Within DFT-PBEsol, a Ta2Co3Cu3(010) slab [No. 8] (5.4 Å slab) is found to have a work function of 4.57 eV.

a Pt4ZnAl3(100) slab [No. 139] (4.0 Å slab) was studied in DFT-HSE06, where its work function equals 4.76 eV.

a V4Rh4Co(001) slab [No. 139] (7.3 Å slab) was studied in DFT-HSE06, where its work function equals 4.44 eV.

Within DFT-r2SCAN, a (010) thin film of TaWMo2 (film thickness ~9 Å, plane indexed on the ordered lattice, Ru replacing the outermost Mo atoms) is found to have a work function of 4.61 eV.

A (110) thin film of HgSb2 (thickness ≈ 10 Å, As substituted for the outermost Sb) was studied in DFT-PBEsol, where its work function equals 4.66 eV.

a FePt2(10-10) slab [No. 189] (6.4 Å slab) was studied in DFT-r2SCAN, where its work function equals 5.10 eV.

a Ba5CaMg4(101) slab [No. 123] (4.2 Å slab) was studied in DFT (LDA), where its work function equals 1.37 eV.

a Sc2BiTe(11-20) slab [No. 166] (4.2 Å slab) was studied in DFT (LDA), where its work function equals 3.87 eV.

Within TM, a Ta2W(0001) slab [No. 164] (8.5 Å slab) is found to have a work function of 3.88 eV.

Within DFT-PBEsol, a Sr3Cu2Ga7(100) slab [No. 12] (13.7 Å slab) is found to have a work function of 3.21 eV.

an Au3Ag4(100) slab [No. 12] (12.3 Å slab) was studied in optB86b-vdW, where its work function equals 5.03 eV.

Within DFT-HSE06, an Au6Ag2In(010) slab [No. 12] (4.2 Å slab) is found to have a work function of 4.72 eV.

Within LDA+SOC, a CrAl12(001) slab [No. 204] (7.5 Å slab) is found to have a work function of 4.20 eV.

The (10-11) surface of YSi2 [P6/mmm] (10.4 Å film) was studied in HISS, where its work function equals 4.04 eV. When YSi2 (phase not stated) is measured, the work function is 3.26 eV.

Within DFT-PBEsol, a Mg5AgIn4(110) slab [No. 123] (4.6 Å slab) (remark: doubtful) is found to have a work function of 3.91 eV.

A (100) film of Ni2AuGa (about 9 Å thick (on the ordered crystal's own axes), with Pd for the outermost Ni) was studied in DFT-PBEsol, where its work function equals 4.48 eV.

Within DFT-r2SCAN, a Rh2CoAl(110) slab [No. 225] (6.3 Å slab) is found to have a work function of 4.75 eV.

A (110) thin film of Sr2MgZn (film thickness ~14 Å, plane indexed on the ordered lattice, Ag replacing the outermost Zn atoms) was studied in DFT-HSE06, where its work function equals 2.66 eV.

Within HISS, a Pt5Au(110) slab [No. 123] (7.9 Å slab) is found to have a work function of 5.69 eV.

A (010) film of FeCo5 (about 10 Å thick, with Ni for the outermost Co) was studied in DFT-r2SCAN, where its work function equals 4.53 eV.

Within optPBE-vdW, the (100) surface of Co2Cu5 [C2/m] (4.1 Å film) is found to have a work function of 4.81 eV.

Within DFT-r2SCAN, a DyCu2Si2(100) slab [No. 139] (5.9 Å slab) (remark: doubtful: the cell isn't fully relaxed) is found to have a work function of 4.11 eV.

Within v2-sregTM, the (100) surface of BaPd2Al [Pmmn] (8.6 Å film) is found to have a work function of 3.10 eV.

a FePt4Pd4(110) slab [No. 139] (5.8 Å slab) was studied in DFT-PBEsol, where its work function equals 5.24 eV.